{"formula": "Al₂InScO₆", "sg": "P3̄m1", "xc": "r²SCAN", "heat of formation [eV atom⁻¹]": -3.06}
{"formula": "AcB₂C (011̄2)", "sg": "R3̄m", "xc": "r²SCAN", "γ_surf [J m-2]": 0.92}
{"formula": "AlCsS₄", "sg": "P4/ncc", "xc": "HSE", "theoretical energy gap [eV]": 3.07}
{"formula": "V₂HfMg₂O₆", "sg": "Pnma", "xc": "r2SCAN+U", "G [GPa]": 95, "Young's modulus E [GPa]": 237}